Mg2SnBr6, sheet
functional: DFT-PBEsol
electron affinity (EA): 3.38 eV

AuBr, sheet
functional: PBE0@PBE
electron affinity (EA): 2.57 eV

Au₂AlGaSe₂Te₂, isolated sheet
functional: PBE+D3(BJ)
remark: doubtful
electron affinity (EA): 5.13 eV

Zn2PBr, sheet, +1.5% uniaxial strain along a shortest lattice vector
functional: PBEsol+D3
remark: doubtful
electron affinity (EA): 3.84 eV

ZrSn₃S₈, isolated sheet, biaxial in-plane strain ε = +2.4%
functional: DFT-r2SCAN
electron affinity (EA): 5.93 eV

InGaTe₂, isolated sheet
functional: HSE03
remark: doubtful
electron affinity (EA): 3.99 eV

AlN (aluminum nitride), isolated sheet
functional: PBE0@PBE
electron affinity (EA): 1.80 eV

Ge2PBr, sheet
functional: DFT-r2SCAN
remark: doubtful: the k-points may have missed a band edge, or a crossing of bands
electron affinity (EA): 4.15 eV